Calculated properties

RuFe2Nb9 (C2/m) / PET-OMat-S (machine-learned potential) / isotropic shear modulus μ (Hill approximation): 56.42 GPa / E_Hill: 153.3 GPa / highest Γ-point phonon frequency of the simulation cell: 256.6 1/cm / ΔH_mix relative to Nb3Ru (P4/mmm) and Nb3Fe (P4/mmm): 0.846 meV per atom / Voigt-Reuss-Hill Poisson ratio ν_VRH: 0.359 / polycrystalline longitudinal elastic wave velocity vl: 5.420 km/s